compound, symmetry, functional, result
Cd6S5Se, #160, r2SCAN, a 4.191 angstrom; lattice parameter c 61.55 angstrom; ρ_calc 4.861 g/cm³; mean nearest-neighbour distance 2.556 angstrom; shortest Se nearest-neighbour distance 2.621 angstrom; maximum first-shell bond length around selenium 2.655 angstrom
Mn4Fe4Ni, #139, MACE-MPA-0 (machine-learned potential), B0 90 GPa